crystal & case & theory & remark & result \\
\hline
aqueous conversion of [Cu(C3H6NO2)(H2O)] (T-shaped, singlet, ligand bound by 1 amine N and 1 carboxyl O) to [Cu(C3H6NO2)(H2O)3] (tetrahedral, singlet, ligand bound by 1 amine N) & balanced by liquid water; ligand, in any protonation state: β-alaninate & r²SCAN-D4/SMD//B3LYP-D4 with no outer waters & not checked against measurements & standard free energy change ΔG° at 25 °C 15.2 kJ/mol \\
bare Ru(0001) & C atom (bonded to H and 2 C, and to 2 Ru of the surface; one of 3 alike) of intact adsorbed Mo(C6H6)2, coverage 0.99 per nm² & r²SCAN ΔSCF on r²SCAN+rVV10 geometries & its lab check passed, but had no case like this; partly dissociated, with a bond stretched by over 18%; at best metastable, as a reacted form is lower & Fermi-referenced C 1s XPS binding energy calibrated to a single measured peak 284.81 eV \\
rock salt ZnO with Sr on 16.7% of the cation sites & stress-free, one quasi-random Zn40Sr8O48 cell & r²SCAN+rVV10 & not checked against measurements & a-axis length 4.466 Å \\
water attack on cluster-modeled SiO$_{2}$ (Si(OH)$_{2}$F-OSi(OH)$_{3}$) with Si-O bond rupture in aqueous solution & associative mechanism, in pure water, 3 extra water molecules treated explicitly & PBE0-D3(BJ)/SMD//B3LYP-D4 & this method missed its lab check; in ωB97M-V/SMD it lies below a neighboring minimum, so is no barrier from that side & Gibbs free energy of the second transition state (H transfer) relative to the separated reactants at 25 °C 37.4 kJ/mol; ΔG(separated reactants → H-transfer TS3) at 25 °C 44.3 kJ/mol \\
Si–O bond-breaking reaction SiF$_{3}$-OGe(OH)$_{3}$ + F⁻ in water (SiGe oxide cluster model) & plus 3 explicit H2O, etchant conc. 1 M, proceeding associatively & LC-ωPBE-D3(BJ)/SMD//B3LYP-D4 & this method missed its lab check & free energy of the Si–O bond-breaking transition state TS4 relative to the isolated reactants at 25 °C -2.3 kJ/mol; G(product complex) − G(separated reactants) at 25 °C -23.0 kJ/mol \\
gaseous B(OMe)2⁻ & singlet, anion of: dimethoxoboron & ωB97X-D3(BJ) & - & Hirshfeld charge q(B) -0.30 e; q$_{Hirshfeld}$ per OCH₃ ligand -0.35 e \\
transition state of the gas-phase oxidative addition Ir(EtCp) + H2O → IrH(EtCp)(OH) & reaction path with spin multiplicity 1 & ωB97X-D3(BJ) & - & magnitude of ν$_{imag}$ 1119 cm^-1; Hirshfeld charge of the first reactant fragment 0.01 e \\
sandwich of non-crystalline Al$_{2}$O$_{3}$ between TiN(001) slabs (oxygen content raised by 5.2 atoms per nm²) & N atom (bonded to 6 Ti at 2.10 to 2.12 Å; 4.3 Å into the electrode from the electrode's outer plane) in a stack & r2SCAN meta-GGA & one small model of the interface; the stack has a lower, rebuilt form & Bader atomic charge Q$_{B}$(N) in the electronic ground state -1.85 e \\
amorphous Al2O3 on amorphous InGaZn4O7 & model's 4 O atoms bonded to one Ga, one In and one Zn in the amorphous InGaZn4O7 in a stack & PBEsol on HSE06 geometries & atoms' shifts narrowly missed their lab check; one small model of the interface & ⟨ΔE$_{B}$⟩ of O 1s (initial state, zero at the mean line inside the amorphous InGaZn$_{4}$O$_{7}$) 0.07 eV; minimum O 1s binding energy shift without final-state screening, measured from the average line inside the amorphous InGaZn$_{4}$O$_{7}$ -0.55 eV; maximum O 1s binding-energy shift in the initial-state approximation, referenced to the mean in the amorphous InGaZn$_{4}$O$_{7}$ interior 0.45 eV \\
H$_{2}$S on clean ZrN(100) & coverage 0.73 per nm², reacted: split into SH (on Zr) and H (on Zr), 1 S-H bond opened & RPBE & the same calculation in r2SCAN+rVV10 missed its lab check; other products may be lower & reaction energy for chemisorption from the gas, with reaction at the surface (negative = exothermic) -1.38 eV \\
low-density amorphous InGaZnO$_{4}$ (mass density 4.75 g/cm³) containing an H_i defect & E$_{F}$ = E$_{C}$, 32 sampled sites capable of trapping electrons & HISS & a learned potential made the glass & fraction of sites where charge state +1 has the lowest formation energy 69 %; fraction of sites where charge state -1 has the lowest formation energy 31 % \\
hydroxylated (0001) surface of wurtzite ZnO with 5.6 bridging OH groups per nm² & surface Zn atom (bonded to 3 O, and to O of the adsorbate; 1.4 Å below the adsorbate-free surface's top heavy atom; one of 2 alike) beside reacted acetylacetone (enol) (split into C5H7O2 (on Zn) and H (on O)), adsorbed at a surface density of 0.92 × 10¹⁴ per cm² & HSE06 ΔSCF on r²SCAN+rVV10 geometries & the slab has an unscreened polarization field; the slab's own field lowers the top's lines by roughly 0.2 eV against the substrate's; its calibration, in a metal, may not carry over; other products may be lower & Zn 2p3/2 binding energy (referenced to the vacuum level of the adsorbate-free surface, calibrated to one measured line) 1024.28 eV \\
single interstitial Co atom in a-SiO$_{2}$ & net charge +1, Fermi energy at midgap, cell average over ground-state sites & r2SCAN meta-GGA & not checked against measurements; a learned potential made the glass & solution energy with bulk cobalt as the reference state 2.55 eV; solution energy relative to a free Co atom -2.07 eV \\
β-Si$_{3}$N$_{4}$(0001) with 6.0 × 10¹⁴ cm⁻² OH and 6.0 × 10¹⁴ cm⁻² NH & reaction O-H* + HfI4 → O-HfI3* + HI, 1.50 nm² of surface per supercell & ωB97M-V//r²SCAN+rVV10 & r2SCAN+rVV10 missed its lab check on barriers; a lower path may exist; includes a surface proton's move; the slab has a lower form & energy barrier with respect to the adsorbed state 1.89 eV \\
gas-phase reaction Ti(NMe2)2(OiPr)2 → Ti(NMe2)(OiPr)2 + NMe2 & - & a collision-limit estimate on r²SCAN-D4//PBE0-D3(BJ) & not checked against measurements & upper limit of log10 k∞ (k∞ in s⁻¹) at 200 °C -13.0; upper limit of log10 k∞ (k∞ in s⁻¹) at 300 °C -7.2; upper limit of log10 k∞ (k∞ in s⁻¹) at 400 °C -3.1 \\
the gas-phase dissociative ionization e⁻ + Hf(vinyl)4 → Hf(vinyl)3 + C2H3⁺ + 2 e⁻ & - & r²SCAN-D4//ωB97X-D3(BJ) & not checked against measurements & thermochemical threshold at 0 K 12.21 eV \\